crystal, space group, method, remark, result
TaC, Fm-3m, PBEsol on rescaled r2SCAN geometries, not checked against measurements, bulk ballistic conductance per unit area along [111] at 300 K 1.15 ×10¹⁵ S/m²
intermetallic Nb₃Al, Pm-3n, r²SCAN, not checked against measurements, bulk ballistic conductance per unit area along [110] at 300 K 1.00 ×10¹⁵ S/m²
tantalum silicide TaSi₂, P6₂22, PBEsol on rescaled r2SCAN geometries, not checked against measurements, bulk ballistic conductance per unit area along [1-210] at 300 K 0.374 ×10¹⁵ S/m²